DFT results

When the thortveitite-type In2Si2O7(110)/tetragonal InPS4(100) interface is calculated with r2SCAN+rVV10, the work of interfacial separation is 0.545 J/m², the shortest interfacial contact distance is 2.03 Å and the interface dipole potential is -0.0151 eV.
We ran r2SCAN+rVV10 on the rhombohedral B6As(10-11)/monoclinic SrBi2O4(100) interface and found that its work of interfacial separation is 0.986 J/m², its shortest interfacial contact distance is 1.41 Å and its interface dipole potential is 2.99 eV.
We ran r2SCAN+rVV10 on Pbcn W2C(010) on P21/c Pt5Se4(10-2) and found that its work of interfacial separation is 2.74 J/m² and its shortest interfacial contact distance is 2.01 Å.
When the Au(111)/Sr2TiO4(001) interface is calculated with r2SCAN+rVV10 (remark: this method failed a lab check: a work of adhesion's change between two substrates), the work of separation (WoS) is 0.830 J/m², the min(W_sep, 2γ_metal) is 0.835 J/m² and the Young's contact angle is 109 degrees.
We ran r2SCAN+rVV10 on the face-centered cubic Pt(110)/monoclinic CaGa4O7(110) interface (remark: this method failed a lab check: work of separation) and found that its work of interfacial separation is 1.89 J/m².
We ran r2SCAN+rVV10 on the 3C-Ag(110)/bixbyite Lu2O3(110) interface (remark: this method failed a lab check: work of separation) and found that its work of interfacial separation is 1.04 J/m².
When P21/m ZrS3(001) on F-43m ScNiSb(110) is calculated with r2SCAN+rVV10, the work of interfacial separation is 1.31 J/m², the shortest interfacial contact distance is 2.22 Å and the interface dipole potential is 1.09 eV.
We ran r2SCAN+rVV10 on the hexagonal Mg(0001)/cubic FeRh(111) interface and found that its work of interfacial separation is 3.29 J/m², its shortest interfacial contact distance is 2.49 Å and its work function of Mg minus that of FeRh is -0.810 eV.
We ran r2SCAN+rVV10 on Fm-3m Rh(111) on R-3m CsICl2(01-12), fit 2 (remark: this method failed a lab check: work of separation) and found that its work of interfacial separation is 1.41 J/m².
When the hexagonal Mg(0001)/TaN(10-10) [P-6m2] interface, coincidence cell 3 is calculated with r2SCAN+rVV10, the work of interfacial separation is 1.69 J/m², the shortest interfacial contact distance is 2.06 Å and the work function of Mg minus that of TaN is -1.61 eV.
When the face-centered cubic Pt(110)/cubic ScPd3(110) interface, coincidence cell 3 is calculated with r2SCAN+rVV10, the work of interfacial separation is 5.10 J/m², the shortest interfacial contact distance is 2.76 Å and the work function of Pt minus that of ScPd3 is 1.64 eV.
We ran r2SCAN+rVV10 on P63/mmc C(0001) on Fm-3m YPo(100) and found that its work of interfacial separation is 0.390 J/m², its shortest interfacial contact distance is 2.55 Å and its work function of C minus that of YPo is 1.03 eV.
When the hexagonal MgTe(11-20)/cubic LaAlO3(100) interface is calculated with r2SCAN+rVV10, the work of interfacial separation is 1.12 J/m², the shortest interfacial contact distance is 1.92 Å and the interface dipole potential is 3.18 eV.
We ran r2SCAN+rVV10 on the face-centered cubic Au(110)/cubic Rb2SnCl6(110) interface (remark: this method failed a lab check: work of separation) and found that its work of interfacial separation is 0.292 J/m².
When the tetragonal InGaP2(001) [zincblende (100)]/orthorhombic SrSnO3(010) interface, coincidence cell 3 is calculated with r2SCAN+rVV10, the work of interfacial separation is 1.61 J/m², the shortest interfacial contact distance is 1.84 Å and the interface dipole potential is -0.303 eV.
When the D0a Cu3Al(001)/tetragonal Ca3BN3(110) interface is calculated with r2SCAN+rVV10 (remark: this method failed a lab check: work of separation), the work of interfacial separation is 1.52 J/m².
We ran r2SCAN+rVV10 on the body-centered cubic Na(100)/orthorhombic NiSi(111) interface and found that its work of interfacial separation is 1.50 J/m², its shortest interfacial contact distance is 2.73 Å and its work function of Na minus that of NiSi is -1.85 eV.
We ran r2SCAN+rVV10 on the rhombohedral YOF(0001)/orthorhombic P(010) interface and found that its work of interfacial separation is 0.291 J/m², its shortest interfacial contact distance is 3.00 Å and its interface dipole potential is -0.0837 eV.
When the hexagonal WS2(0001)/orthorhombic MoO3(100) interface is calculated with r2SCAN+rVV10, the work of interfacial separation is 0.238 J/m², the shortest interfacial contact distance is 3.10 Å and the interface dipole potential is -1.22 eV.
When the hexagonal Mg(0001)/orthorhombic PtGe2(110) interface is calculated with r2SCAN+rVV10, the work of interfacial separation is 1.50 J/m², the shortest interfacial contact distance is 2.63 Å and the work function of Mg minus that of PtGe2 is -0.588 eV.
When the rutile-type IrO2(110)/orthorhombic LaRh(010) interface is calculated with r2SCAN+rVV10, the work of interfacial separation is 3.34 J/m², the shortest interfacial contact distance is 2.31 Å and the work function of IrO2 minus that of LaRh is 3.19 eV.
We ran r2SCAN+rVV10 on Fm-3m Ir(100) on P-4m2 CdZnTe2(001) [zincblende (100)] (remark: this method failed a lab check: work of separation) and found that its work of interfacial separation is 2.59 J/m².
When Fm-3m KCl(100) on P63/mmc SrCuAs(10-12), fit 2 is calculated with r2SCAN+rVV10, the work of interfacial separation is 0.425 J/m², the shortest interfacial contact distance is 2.59 Å and the interface dipole potential is -1.88 eV.
We ran r2SCAN+rVV10 on the full-Heusler Co2FeAl(110)/orthorhombic CaSnO3(001) interface (remark: this method failed a lab check: work of separation) and found that its work of interfacial separation is 2.31 J/m².
We ran r2SCAN+rVV10 on the tetragonal BaSe3(100)/hexagonal CuI(0001)A interface and found that its work of interfacial separation is 0.453 J/m², its shortest interfacial contact distance is 2.37 Å and its interface dipole potential is -0.460 eV.
We ran r2SCAN+rVV10 on the TaN(10-11) [P-62m]/tetragonal CuMnAs(001) interface and found that its work of interfacial separation is 3.07 J/m², its shortest interfacial contact distance is 1.89 Å and its work function of TaN minus that of CuMnAs is -0.656 eV.
When the hexagonal TaS2(0001)/rhombohedral RbPrSe2(0001) interface is calculated with r2SCAN+rVV10 (remark: this method failed a lab check: work of separation), the work of interfacial separation is 0.475 J/m².
We ran r2SCAN+rVV10 on the orthorhombic Bi2GeO5(100)/trigonal CaI2(0001) interface and found that its work of interfacial separation is 0.236 J/m², its shortest interfacial contact distance is 3.39 Å and its interface dipole potential is 0.383 eV.
We ran r2SCAN+rVV10 on the tetragonal AlInAs2(112) [zincblende (110)]/rhombohedral AlF3(10-14) interface and found that its work of interfacial separation is 0.858 J/m², its shortest interfacial contact distance is 1.82 Å and its interface dipole potential is -1.58 eV.
When the cubic Nb3Sn(111)/body-centered cubic K(111) interface, coincidence cell 3 is calculated with r2SCAN+rVV10, the work of interfacial separation is 0.980 J/m², the shortest interfacial contact distance is 3.43 Å and the work function of Nb3Sn minus that of K is 1.90 eV.
We ran r2SCAN+rVV10 on the monoclinic Ir4Si5(001)/tetragonal InBi(001) interface and found that its work of interfacial separation is 1.44 J/m², its shortest interfacial contact distance is 2.64 Å and its work function of Ir4Si5 minus that of InBi is 0.270 eV.
We ran r2SCAN+rVV10 on the orthorhombic RuGa2(001)/cubic GaAs(111)A interface, coincidence cell 2 and found that its work of interfacial separation is 1.56 J/m², its shortest interfacial contact distance is 2.33 Å and its interface dipole potential is -0.584 eV.